According to r2SCAN on HSE06 geometries, the Cr(La) defect in A-type La2O3 (charge 0, spin 3/2, about Cs symmetry, nucleus: La with 7 O at 2.37 to 2.78 Å, 3.9 Å from the atom with the most spin, mean of 2 alike) has a net spin on the atom (in its Voronoi cell) of 0.002 electrons.
At the HSE06 on r2SCAN+rVV10 geometries level, P42/nmc tetragonal ZrO2:C (1.56% of anion sites) with charge-compensating V_O (1.56% of O sites) (variable-cell relaxation to zero stress, Zr32CO62 supercell) (remark: not checked against measurements) shows a highest filled level relative to the polar Pca21 phase's (aligned at the anions) of 0.12 eV and a lowest empty level relative to the polar Pca21 phase's (aligned at the anions) of 0.32 eV.
At the rev-vdW-DF2 level, NH3(ads) on Ru(10-15) with an initial EtCp coverage of 1.8 per nm² (simulation cell of 1.69 nm² in the surface plane) (remark: this method missed its lab check on clean surfaces; the clean surface's cell may differ in width) shows a change in adsorption energy from the clean surface (positive if weaker) of 0.36 eV.
According to DFT-r2SCAN, an In atom (bonded to 5 O; 2.74 Å from the defect) at an O vacancy (charge 0; the missing O was bonded to 1 In and 2 Zn; nearest metals Zn at 1.9 Å, Zn at 2.0 Å, Ga at 2.7 Å, In at 2.7 Å and Zn at 3.5 Å) in amorphous indium gallium zinc oxide with an atomic ratio of In:Ga:Zn = 1:1:2 (remark: not checked against measurements; a learned potential made the glass; with the core hole its sign may differ) has an initial-state In 1s binding-energy shift (relative to its element's mean in the defect-free film) of 0.12 eV and an initial-state In 1s binding-energy shift (relative to the same atom without the defect) of 0.02 eV.
At the rev-vdW-DF2 level, solid Os(C9H5F3N3)2(CO)2 (C9H5F3N3 has SMILES FC(F)(F)c1cc(-c2ccccn2)[n-]n1) (molecular crystal, space group P2/c, 4 formula units per primitive cell, an ordered model of a disordered crystal) (remark: this method missed its lab check on differences between like compounds; melting and decomposition are ignored; this method overstates metal-organics' vapor pressures, on average over tenfold; a very soft mode may overstate the entropy and pressure; this functional's sublimation energies depend on the pseudopotentials) shows a log10 of the vapor pressure in Pa (25 °C) of -8.7, a log10 of the vapor pressure in Pa (175 °C) of 0.3, a log10 of the vapor pressure in Pa (225 °C) of 2.0, a log10 of the vapor pressure in Pa (275 °C) of 3.4 and a sublimation temperature at a vapor pressure of 1 Torr of 502 K.
According to HSE06 on r2SCAN geometries, an O atom (bonded to 1 In and 2 Ga at 1.83 to 2.02 Å) in a-In-Ga-O (cation ratio In:Ga = 1:1) (sample 7, generated by quenching, no defect introduced) (remark: such values missed their lab check; a learned potential made the glass) has a quadrupole coupling C_Q of ¹⁷O of 5.47 MHz.
According to r2SCAN+rVV10//rev-vdW-DF2, SiBrI3 adsorbed on Si-terminated Mo5Si3(110) (remark: the same calculation in rev-vdW-DF2 missed its lab check) has an adsorption energy (negative if bound) of -2.53 eV and a formation energy (against HBr(g), SiH4(g), HI(g) and H2(g)) of -5.37 eV.
At the ωB97M-V with measured sublimation enthalpies and rev-vdW-DF2's formation energy of the solid level, the reaction RuH2(PF3)4(g) + AlH(CH3)2(g) → RuAl(s) + 4 PF3(g) + 1/2 H2(g) + 2 CH4(g) (remark: this method missed its lab check) shows a reaction enthalpy at 298 K of -0.85 eV.
According to r2SCAN+rVV10, a 180° domain wall of (010) orientation in Hf0.806Ti0.194O2 in its polar orthorhombic Pca2_1 structure (tetragonal pattern carried through the wall, polar layers unshifted, one random solid-solution snapshot, N = 216 sites) has a mean bond length of Hf (inside a domain) of 2.140 Å, a mean bond length of Ti (inside a domain) of 2.057 Å, a mean bond length of Hf (at the wall) of 2.155 Å and a mean bond length of Ti (at the wall) of 1.998 Å.
According to DD-PBE0 on HSE06 geometries, a V(In)-W(In) pair in bixbyite In2O3 (charge +1, spin 1/2, on the In site with 6 O at a mean 2.18 Å and the In site with 6 O at a mean 2.19 Å, about C1 symmetry, nucleus: In with 6 O at 2.15 to 2.20 Å, 4.51 Å from the atom with the most spin) (remark: this charge is never the stable one; the isotropic part lacks core polarization) has an isotropic ¹¹⁵In hyperfine coupling a of -21.1 MHz and an axial ¹¹⁵In hyperfine coupling b (A∥ = a + 2b) of 1.13 MHz.
According to optB86b-vdW on r2SCAN geometries, vacancy-assisted Re migration in IrAl (space group Pm-3m, no. 221) (replacing aluminum, with an aluminum-site vacancy as its partner) (remark: the same calculation in r2SCAN missed its lab check; an upper bound) has an activation energy of diffusion at a fixed vacancy concentration of 2.27 eV.
According to LC-ωPBE-D3(BJ)/SMD//B3LYP-D4, the aqueous cleavage of the Si-C bond of SiF3-C(SiH3)3 (a cluster model of SiC or SiCO) by HF2⁻ (3 further explicit waters, etchant at 1 mol/L, associative path) (remark: this method missed its lab check; in ωB97M-V/SMD it lies below a neighboring minimum, so is no barrier from that side) has a Gibbs energy of the fourth transition state relative to the separated reactants (2 H transfers, 25 °C) of 90.8 kJ/mol.
According to rev-vdW-DF2//r2SCAN+rVV10, the removal of one surface atom as GeH2(g) on Ge(100)-(2×1), with one H on each dimer atom, after adsorbing 0.8 HCl per nm² (1.28 nm² cell) (remark: not checked against measurements; a rebuilt layer, which a real surface needn't reach; an upper bound) has a removal energy (at the easiest site found, with any ligands taken from the surface) of 3.25 eV.
According to HSE06 ΔSCF on r2SCAN+rVV10 geometries, a surface Cu atom (bonded to O; 1.1 Å below the adsorbate-free surface's top heavy atom; one of 4 alike) beside reacted 1,3-dimethylimidazol-2-ylidene (turned into C5H8N2O (with O from the slab, with no bond to the surface)) on bare Cu2O(111) surface (surface concentration Γ = 0.81 nm⁻²) (remark: its lab check passed, but had no case like this; another termination may be more stable; the surface is metastable, as it has a lower form; includes a rearrangement of the slab; its calibration, in a metal, may not carry over; other products may be lower; less sure for a transition metal in a compound) has a core-level Cu 2p3/2 binding energy (from the vacuum level of the adsorbate-free surface, calibrated to one measured line) of 937.66 eV.
According to PBEsol on r2SCAN+rVV10 geometries, a RuAl(001)/KNbO3(001)/RuAl(001) capacitor (P4mm film, Ru-terminated electrodes) under short-circuit boundary conditions (N = 16 cation planes, terminations NbO2 (bottom) and KO (top), RuAl electrodes, CsCl structure, in-plane lattice set by the film, sharp interfaces, single domain) (remark: not checked against measurements; the electrode is strained by up to 5.8%; sensitive to the k-mesh; carriers spilled into the film in r2SCAN+rVV10, so barriers and fields reflect a pinned band edge, not the interface; such voltages were far off in lab checks, mostly with the wrong sign) has a built-in voltage (top electron barrier minus bottom, at zero displacement field) of -0.15 V.
At the DFT-r2SCAN level, cleavage along a (100) plane doped with Fe at Ti sites in TiN (space group Fm-3m, no. 225) (Fe at 2.79 atoms per nm² = 1 per 4 primitive cells of the plane, no net charge, fracture between atomic planes spaced 2.12 Å, Ti+N-terminated on both sides) shows a traction (at a rigid opening of 2.2 Å) of 2.43 GPa.